Compound, Space group, Method, Spin-splitting energy ΔE (VB) [meV], Valence-band spin-splitting coefficient α [eV Å], CB spin splitting [meV], CB spin-splitting coefficient α [eV Å]
monoclinic FrAlS₂, No. 15, r2SCAN + spin-orbit coupling, 0.00, 0.00, 0.00, 0.00